Calculations on a Sr-site vacancy (VSr) in Sr2Sn (space group Pnma, No. 62) (crystallographic site 4c, frac. coords. [0.02, 0.25, 0.18]) with HSE06 yield a transition level above valence band (0/-1) of 0.01 eV, a transition level below conduction band (0/-1) of 0.58 eV, a transition level above valence band (-1/-2) of 0.04 eV and a transition level below conduction band (-1/-2) of 0.55 eV. Calculations on Sr on the Ag site (SrAg) in AgBi3O2(PO4)2 (space group P1, No. 1) with r²SCAN with HSE06 band edges yield a transition level above valence band (+1/0) of 2.80 eV and a transition level below conduction band (+1/0) of 0.92 eV. Calculations on a Pd-site vacancy (VPd) in PdGeSeS2 (space group C2/m, No. 12) with r²SCAN+rVV10 with HSE06 band edges (remark: further charges may be stable) yield a transition level above valence band (-1/-2) of 1.49 eV and a transition level below conduction band (-1/-2) of 0.55 eV. With r²SCAN with HSE06 band edges, we obtain for Sr on Zr's site in SrZrO3 (space group Pnma) (remark: further charges may be stable) a transition level above valence band (-1/-2) of 1.32 eV and a transition level below conduction band (-1/-2) of 3.99 eV. Calculations on a native Sb interstitial (Sb_i) in BaSb2O6 (space group P-31m, No. 162) with r²SCAN with HSE06 band edges (remark: further charges may be stable) yield a transition level above valence band (+5/+3) of 1.69 eV, a transition level below conduction band (+5/+3) of 3.14 eV, a transition level above valence band (+3/+2) of 3.00 eV, a transition level below conduction band (+3/+2) of 1.83 eV, a transition level above valence band (+2/+1) of 3.21 eV and a transition level below conduction band (+2/+1) of 1.61 eV. With DD-RSH-CAM, we obtain for an O-site vacancy (VO) in ilmenite-type MgSnO3 (space group R-3, No. 148) (remark: further charges may be stable) a transition level above valence band (+2/+1) of 3.62 eV, a transition level below conduction band (+2/+1) of 2.40 eV, a transition level above valence band (+1/0) of 3.94 eV and a transition level below conduction band (+1/0) of 2.09 eV. With HSE06, we obtain for an O-site vacancy (VO) in Na2MgSi5O12 pyroxene (Wyckoff position 4g (0.32, 0.02, 0.62)) a transition level above valence band (+2/0) of 3.81 eV, a transition level below conduction band (+2/0) of 3.19 eV, a transition level above valence band (0/-1) of 6.20 eV, a transition level below conduction band (0/-1) of 0.80 eV, a transition level above valence band (-1/-2) of 6.51 eV and a transition level below conduction band (-1/-2) of 0.50 eV. With r2SCAN, we obtain for an O-site vacancy neighboring Sr on the Hf site (VO–SrHf) in HfO2 (space group Pca21, No. 29) (remark: the host may rearrange around Sr_Hf–v_O(+2)) a transition level above valence band (+2/0) of -0.18 eV. Calculations on a native Be interstitial (Be_i) in Na2BeB2O5 (space group C2/c, No. 15) with HSE06 yield a transition level above valence band (+2/0) of 4.58 eV, a transition level below conduction band (+2/0) of 2.18 eV, a transition level above valence band (0/-1) of 6.53 eV and a transition level below conduction band (0/-1) of 0.23 eV. With DD-RSH-CAM, we obtain for Li on the Zn site (LiZn) in Sr2ZnO3 (space group Pnma, No. 62) a transition level above valence band (+1/0) of 1.63 eV, a transition level below conduction band (+1/0) of 4.15 eV, a transition level above valence band (0/-1) of 1.74 eV and a transition level below conduction band (0/-1) of 4.04 eV. With DD-RSH-CAM, we obtain for an O-site vacancy (VO) in ZnGaAlO4 (space group Imma, No. 74) (Wyckoff position 8i (0.23, 0.25, 0.02)) (remark: further charges may be stable) a transition level above valence band (+2/+1) of 4.16 eV, a transition level below conduction band (+2/+1) of 2.62 eV, a transition level above valence band (+1/0) of 4.25 eV and a transition level below conduction band (+1/0) of 2.53 eV. Calculations on Ge vacancy in Ge3Si13 (space group P1) (site 1a at 0.5 0.82 0.06) with r²SCAN with HSE06 band edges (remark: further charges may be stable) yield a transition level above valence band (0/-1) of 0.74 eV and a transition level below conduction band (0/-1) of 0.36 eV. With HSE06, we obtain for Al on Si's site next to O on N's site in Si2N2O (space group Cmc21) (remark: the host may rearrange around Al_Si–O_N(-2)) a transition level above valence band (0/-2) of 5.49 eV and a transition level below conduction band (0/-2) of 1.12 eV. Calculations on a Li-site vacancy (VLi) in LiAlGe (space group F-43m, No. 216) with r²SCAN with HSE06 band edges yield a transition level above valence band (0/-1) of 0.02 eV and a transition level below conduction band (0/-1) of 0.40 eV. Calculations on Li on the Zn site (LiZn) in alpha-ZnAl2S4 with HSE06 yield a transition level above valence band (+1/-1) of 0.50 eV and a transition level below conduction band (+1/-1) of 2.93 eV. With r²SCAN with HSE06 band edges, we obtain for Se vacancy in Nb2Pd3Se8 (space group Pbam) (site 4h at 0.07 0.38 0.5) a transition level above valence band (+1/0) of 0.32 eV and a transition level below conduction band (+1/0) of 0.69 eV. Calculations on P vacancy in GaAlP2 (space group P-4m2) with HSE06 (remark: further charges may be stable) yield a transition level above valence band (+3/+1) of 0.29 eV, a transition level below conduction band (+3/+1) of 1.99 eV, a transition level above valence band (+1/-1) of 1.53 eV and a transition level below conduction band (+1/-1) of 0.76 eV. Calculations on interstitial H in La3AlO6 (space group Cmc21) with r²SCAN with HSE06 band edges yield a transition level above valence band (+1/-1) of 3.60 eV and a transition level below conduction band (+1/-1) of 2.20 eV. Calculations on Hf on Ge's site in α-quartz GeO2 (space group P3121) with PBE0 yield a transition level above valence band (+1/0) of 0.59 eV. With HSE06, we obtain for Ti on the Ta site (TiTa) in BaTaF7 (space group Pa-3, No. 205) a transition level above valence band (0/-1) of 2.25 eV, a transition level below conduction band (0/-1) of 5.82 eV, a transition level above valence band (-1/-2) of 7.03 eV and a transition level below conduction band (-1/-2) of 1.03 eV. With HSE06, we obtain for F on O's site next to N on O's site in alpha-Al2O3 (space group R-3c) a transition level above valence band (+3/+2) of 0.66 eV, a transition level below conduction band (+3/+2) of 7.45 eV, a transition level above valence band (+2/+1) of 0.96 eV, a transition level below conduction band (+2/+1) of 7.15 eV, a transition level above valence band (+1/0) of 2.36 eV and a transition level below conduction band (+1/0) of 5.75 eV. With HSE06, we obtain for B on the Si site (BSi) in titanite-type CaAlSiO4F a transition level above valence band (0/-1) of 1.55 eV and a transition level below conduction band (0/-1) of 5.72 eV. Calculations on antisite Si on the Zn sublattice (SiZn) in wurtzite-derived ZnSiN2 with DD-RSH-CAM (remark: further charges may be stable) yield a transition level above valence band (+2/0) of 4.68 eV and a transition level below conduction band (+2/0) of 0.81 eV. Calculations on F on the S site (FS) in Hg2ZnS3 (space group Cmc21, No. 36) (Wyckoff site 4a, x = 0, y = 0.36, z = 0.85) with HSE06 yield a transition level above valence band (+1/0) of 1.26 eV and a transition level below conduction band (+1/0) of 0.00 eV. Calculations on a Se-site vacancy (VSe) in 2H β-GaSe with r²SCAN+rVV10 with HSE06 band edges yield a transition level above valence band (0/-1) of 1.08 eV, a transition level below conduction band (0/-1) of 0.80 eV, a transition level above valence band (-1/-2) of 1.47 eV and a transition level below conduction band (-1/-2) of 0.41 eV. With r²SCAN+rVV10 with HSE06 band edges, we obtain for Mg on the Cu site (MgCu) in Cu2ZnGeTe4 (space group I-4, No. 82) (crystallographic site 2c, frac. coords. [0, 0.5, 0.25]) a transition level above valence band (+1/0) of 0.53 eV and a transition level below conduction band (+1/0) of 0.01 eV. Calculations on N on the O site (NO) in Ba4O3 (space group P-43m, No. 215) with r²SCAN+rVV10 with HSE06 band edges yield a transition level above valence band (0/-1) of 0.02 eV and a transition level below conduction band (0/-1) of 0.43 eV. Calculations on the H interstitial neighboring a W-site vacancy (H_i–V_W) in 2H-WSe2 with HSE06 yield a transition level above valence band (+1/0) of 0.03 eV, a transition level below conduction band (+1/0) of 1.42 eV, a transition level above valence band (0/-1) of 0.37 eV, a transition level below conduction band (0/-1) of 1.08 eV, a transition level above valence band (-1/-2) of 0.97 eV and a transition level below conduction band (-1/-2) of 0.48 eV. Calculations on a Nb-site vacancy (VNb) in wolframite-type ScNbO4 with r²SCAN with HSE06 band edges (remark: further charges may be stable) yield a transition level above valence band (0/-1) of 2.17 eV, a transition level below conduction band (0/-1) of 2.96 eV, a transition level above valence band (-1/-5) of 2.40 eV and a transition level below conduction band (-1/-5) of 2.73 eV. Calculations on O vacancy in SrCa(CO3)2 (space group Pmc21) (site 2b at 0.5 0.15 0.88) with r²SCAN with HSE06 band edges yield a transition level above valence band (+2/+1) of 2.08 eV, a transition level below conduction band (+2/+1) of 4.71 eV, a transition level above valence band (+1/0) of 2.68 eV, a transition level below conduction band (+1/0) of 4.11 eV, a transition level above valence band (0/-1) of 5.75 eV and a transition level below conduction band (0/-1) of 1.03 eV. With r²SCAN with HSE06 band edges, we obtain for Al on the Si site (AlSi) in larnite (Ca2SiO4) a transition level above valence band (0/-1) of 1.46 eV and a transition level below conduction band (0/-1) of 5.19 eV. With HSE06, we obtain for N on the S site (NS) in AgCuAl2S4 (space group I-42m, No. 121) (remark: further charges may be stable) a transition level above valence band (0/-1) of 0.71 eV and a transition level below conduction band (0/-1) of 1.87 eV.